Q: What does r2SCAN+rVV10 give for P63/mmc Ti(10-11) on Pnma Sb2Se3(100) (remark: this method failed a lab check: work of separation)?
A: The work of separation is 2.81 J/m².

Task: estimate the r2SCAN+rVV10 result for Zn(0001)/BeS(111)B (remark: this method failed a lab check: work of separation).
Answer: work of separation 0.770 J/m²

Q: What does r2SCAN+rVV10 give for Fm-3m LiBr(100) on Pnma Bi2S3(100)?
A: The work of separation is 0.303 J/m², the shortest distance across is 2.55 Å and the interface dipole is 0.188 eV.

Task: estimate the r2SCAN+rVV10 result for P-3m1 MgCl2(0001) on Ibam SiS2(100).
Answer: work of separation 0.0980 J/m², shortest distance across 3.54 Å and interface dipole 0.0494 eV

Q: What does r2SCAN+rVV10 give for P63mc AlN(11-20) on Cm AlGa3N4(010) [wurtzite (11-20)]?
A: The work of separation is 4.84 J/m², the shortest distance across is 1.88 Å and the interface dipole is -0.324 eV.

Task: estimate the r2SCAN+rVV10 result for MgO(100)/MgBe₂N₂(0001), lattice match 2.
Answer: work of separation 0.584 J/m², shortest distance across 1.79 Å and interface dipole -1.41 eV

Q: What does r2SCAN+rVV10 give for SnO(001)/CuGaSe₂(110)?
A: The work of separation is 0.434 J/m², the shortest distance across is 2.57 Å and the interface dipole is -0.939 eV.

Task: estimate the r2SCAN+rVV10 result for CaF₂(110)/CuGaS₂(101), lattice match 2.
Answer: work of separation 0.531 J/m², shortest distance across 1.85 Å and interface dipole -1.81 eV

Q: What does r2SCAN+rVV10 give for NdOCl(001)/GaAs(100)?
A: The work of separation is 0.527 J/m², the shortest distance across is 2.79 Å and the interface dipole is -0.0912 eV.

Q: What does r2SCAN+rVV10 give for CaI₂(0001)/Mg₃Sb₂(0001), lattice match 2?
A: The work of separation is 0.193 J/m², the shortest distance across is 3.24 Å and the interface dipole is -0.350 eV.

Task: estimate the r2SCAN+rVV10 result for Fm-3m Rb2S(111) on Fm-3m K2Se(111).
Answer: work of separation 0.451 J/m², shortest distance across 3.25 Å and interface dipole -0.631 eV

Task: estimate the r2SCAN+rVV10 result for CaO(100)/Ba₂SnO₄(001).
Answer: work of separation 0.531 J/m², shortest distance across 2.49 Å and interface dipole 0.588 eV

Q: What does r2SCAN+rVV10 give for TiAl₃(001)/Cr₅B₃(101), lattice match 2?
A: The work of separation is 4.99 J/m², the shortest distance across is 2.21 Å and the contact potential is -0.588 eV.

Q: What does r2SCAN+rVV10 give for PdCoO₂(01-15)/Rh(111)?
A: The work of separation is 2.93 J/m², the shortest distance across is 2.12 Å and the contact potential is -1.07 eV.

Q: What does r2SCAN+rVV10 give for YZn(110)/SrF₂(111) (remark: this method failed a lab check: work of separation)?
A: The work of separation is 0.808 J/m².

Task: estimate the r2SCAN+rVV10 result for NaF(100)/K₂PtCl₄(001).
Answer: work of separation 0.204 J/m², shortest distance across 2.62 Å and interface dipole 1.05 eV